Simulation summary

amorphous SiO2/largely crystalline HfO2 with a layer of Ge oxide at 10.9×10¹⁴ cations/cm² by r²SCAN (remark: a learned potential made the glass; this method failed its lab check) -> ΔV_T -0.323 V, added thickness 4.020 Å, ΔE per cation vs. crystalline oxide 0.393 eV
amorphous SiO2/largely crystalline HfO2 with an oxide layer of 50% Ge and 50% In by r²SCAN (remark: a learned potential made the glass) -> ΔV_T -0.031 V, added thickness 2.545 Å, ΔE per cation vs. crystalline oxide 0.391 eV
a-SiO2/mostly crystalline HfO2 interface with a 50/50 Ga/Sn mixed-oxide layer at 3.6×10¹⁴ cations per cm² by r²SCAN (remark: a learned potential made the glass; this method failed its lab check) -> ΔV_T 0.028 V, added thickness 1.285 Å, ΔE per cation vs. crystalline oxide 0.639 eV
amorphous SiO2/largely crystalline HfO2 with a mixed oxide layer of 50% Ce and 50% Ti by r²SCAN (remark: a learned potential made the glass) -> ΔV_T -0.348 V, added thickness 2.732 Å, ΔE per cation vs. crystalline oxide 0.350 eV
amorphous SiO2/largely crystalline HfO2 with a mixed oxide layer of 50% Ag and 50% Dy by r²SCAN (remark: a learned potential made the glass) -> ΔV_T -0.834 V, added thickness 2.237 Å, ΔE per cation vs. crystalline oxide 0.006 eV
amorphous SiO2/largely crystalline HfO2 with a mixed oxide layer of 50% Al and 50% La by r²SCAN (remark: a learned potential made the glass) -> ΔV_T -0.405 V, added thickness 2.475 Å, ΔE per cation vs. crystalline oxide -0.115 eV
amorphous SiO2/largely crystalline HfO2 with a mixed oxide layer of 75% Na and 25% Dy by r²SCAN (remark: a learned potential made the glass) -> ΔV_T -1.340 V, added thickness 1.800 Å, ΔE per cation vs. crystalline oxide -0.958 eV
amorphous SiO2/largely crystalline HfO2 with a mixed oxide layer of 75% Ac and 25% Pb by r²SCAN (remark: a learned potential made the glass) -> ΔV_T -0.815 V, added thickness 3.296 Å, ΔE per cation vs. crystalline oxide -0.525 eV
amorphous SiO2/largely crystalline HfO2 with a mixed oxide layer of 75% Al and 25% Y by r²SCAN (remark: a learned potential made the glass) -> ΔV_T -0.074 V, added thickness 2.096 Å, ΔE per cation vs. crystalline oxide 0.257 eV
amorphous SiO2/largely crystalline HfO2 with an oxide layer of 75% Dy and 25% Ca by r²SCAN (remark: a learned potential made the glass) -> ΔV_T -0.595 V, added thickness 2.424 Å, ΔE per cation vs. crystalline oxide -0.190 eV
amorphous SiO2/largely crystalline HfO2 with a mixed oxide layer of 50% La and 50% Ra by r²SCAN (remark: a learned potential made the glass) -> ΔV_T -1.103 V, added thickness 3.382 Å, ΔE per cation vs. crystalline oxide -0.840 eV
amorphous SiO2/largely crystalline HfO2 with an oxide layer of 50% Gd and 50% Zr by r²SCAN (remark: a learned potential made the glass) -> ΔV_T -0.202 V, added thickness 2.659 Å, ΔE per cation vs. crystalline oxide 0.105 eV
amorphous SiO2/largely crystalline HfO2 with a mixed oxide layer of 75% Be and 25% Tb by r²SCAN (remark: a learned potential made the glass) -> ΔV_T -0.131 V, added thickness 1.503 Å, ΔE per cation vs. crystalline oxide 0.321 eV
amorphous SiO2/largely crystalline HfO2 with a layer of Ag oxide at 10.9×10¹⁴ cations/cm² by r²SCAN (remark: a learned potential made the glass; this method failed its lab check) -> ΔV_T -1.134 V, added thickness 2.869 Å, ΔE per cation vs. crystalline oxide 0.033 eV
amorphous SiO2/largely crystalline HfO2 with a mixed oxide layer of 75% Ba and 25% Ti by r²SCAN (remark: a learned potential made the glass) -> ΔV_T -1.033 V, added thickness 2.960 Å, ΔE per cation vs. crystalline oxide -1.237 eV
amorphous SiO2/largely crystalline HfO2 with a layer of Rb oxide at 10.9×10¹⁴ cations/cm² by r²SCAN (remark: a learned potential made the glass; this method failed its lab check) -> ΔV_T -2.973 V, added thickness 4.293 Å, ΔE per cation vs. crystalline oxide -1.456 eV
amorphous SiO2/largely crystalline HfO2 with a mixed oxide layer of 50% Ag and 50% Sn by r²SCAN (remark: a learned potential made the glass) -> ΔV_T -0.548 V, added thickness 2.334 Å, ΔE per cation vs. crystalline oxide 0.384 eV
amorphous SiO2/largely crystalline HfO2 with a layer of Ca oxide by r²SCAN (remark: a learned potential made the glass) -> ΔV_T -0.842 V, added thickness 2.055 Å, ΔE per cation vs. crystalline oxide -0.651 eV
amorphous SiO2/largely crystalline HfO2 with an oxide layer of 50% Dy and 50% In, at 3.6×10¹⁴ cations/cm² by r²SCAN (remark: a learned potential made the glass; this method failed its lab check) -> ΔV_T -0.118 V, added thickness 1.264 Å, ΔE per cation vs. crystalline oxide 0.205 eV
amorphous SiO2/largely crystalline HfO2 with an oxide layer of 75% Li and 25% Ta by r²SCAN (remark: a learned potential made the glass) -> ΔV_T -0.899 V, added thickness 1.556 Å, ΔE per cation vs. crystalline oxide -0.457 eV
a-SiO2/mostly crystalline HfO2 interface with a 50/50 Gd/Sm mixed-oxide layer at 3.6×10¹⁴ cations per cm² by r²SCAN (remark: a learned potential made the glass; this method failed its lab check) -> ΔV_T -0.301 V, added thickness 1.365 Å, ΔE per cation vs. crystalline oxide -0.285 eV
amorphous SiO2/largely crystalline HfO2 with a mixed oxide layer of 50% Dy and 50% Pr by r²SCAN (remark: a learned potential made the glass) -> ΔV_T -0.549 V, added thickness 2.633 Å, ΔE per cation vs. crystalline oxide -0.267 eV